DFT results

1. Ta-Mn-Pt compound TaMn3Pt12 [No. 123]: r2SCAN Ta 5d orbital occupancy per atom 3.8, centroid of the occupied Ta 5d PDOS (EF = 0) -4.17 eV, Mn 3d orbital occupancy per atom 5.5, centroid of the occupied Mn 3d PDOS (EF = 0) -2.90 eV, Pt 5d orbital occupancy per atom 9.0, centroid of the occupied Pt 5d PDOS (EF = 0) -3.60 eV
2. Zr5TiIn4 [P4/mmm]: r2SCAN In 5p orbital occupancy per atom 2.3, centroid of the occupied In 5p PDOS (EF = 0) -2.78 eV
3. La-Ni-Al compound La3Ni3Al [No. 63]: r2SCAN La 5d orbital occupancy per atom 2.4, centroid of the occupied La 5d PDOS (EF = 0) -1.89 eV, La 4f orbital occupancy per atom 0.2, centroid of the occupied La 4f PDOS (EF = 0) -1.53 eV, Ni 3d orbital occupancy per atom 8.9, centroid of the occupied Ni 3d PDOS (EF = 0) -1.85 eV
4. lanthanum copper iridium oxide La2CuIrO6 [No. 12]: r2SCAN+U Ir 5d orbital occupancy per atom 6.6, iridium 5d band centre (filled states only, valence band top at zero) -3.44 eV, O 2p orbital occupancy per atom 4.9, oxygen 2p band centre (filled states only, valence band top at zero) -3.71 eV